When La3VN5 (space group I4/mcm) is calculated with DFT (r2SCAN), the magnetization M is 0.11 μ_B/atom. We ran r2SCAN+rVV10 on NaAgMnTe2 (space group P3m1) and found that its magnetization M is 0.00 μ_B/atom. When CeCu6O8Br (space group Fm-3m) is calculated with DFT (r2SCAN), the magnetization M is 0.06 μ_B/atom. We ran r2SCAN+rVV10 on Rb3LaU2S6 (space group C2/m) and found that its magnetization M is 0.50 μ_B/atom. When PdCr6S8 (space group R-3) is calculated with DFT (r2SCAN), the magnetization M is 0.00 μ_B/atom. We ran DFT (r2SCAN) on CaFeRhC2 (space group I-4m2) and found that its magnetization M is 0.00 μ_B/atom. We ran r2SCAN+U on Sr2ScNpO6 (space group P2_1/c) and found that its magnetization M is 0.00 μ_B/atom. When NaLuFeO3 (space group Cmcm) is calculated with r2SCAN+U, the magnetization M is 0.00 μ_B/atom. We ran DFT (r2SCAN) on La2CoAgGa (space group P4/mmm) and found that its magnetization M is 0.00 μ_B/atom. When Mn2B3 (space group Cmcm) is calculated with DFT (r2SCAN), the magnetization M is 0.00 μ_B/atom. We ran DFT (r2SCAN) on HfMnGe (space group I4/mmm) and found that its magnetization M is 0.00 μ_B/atom. We ran r2SCAN+U on KNpVCl6 (space group P-31c) and found that its magnetization M is 0.78 μ_B/atom. We ran r2SCAN+U on Ca2MgPuO6 (space group P2_1/c) and found that its magnetization M is 0.20 μ_B/atom. When CsKRhCl6 (space group P312) is calculated with r2SCAN+rVV10, the magnetization M is 0.00 μ_B/atom. When InB4O7 (space group Pmn2_1) is calculated with DFT (r2SCAN), the magnetization M is 0.00 μ_B/atom. When Co2Pt3Zn (space group P4/mmm) is calculated with DFT (r2SCAN), the magnetization M is 0.83 μ_B/atom.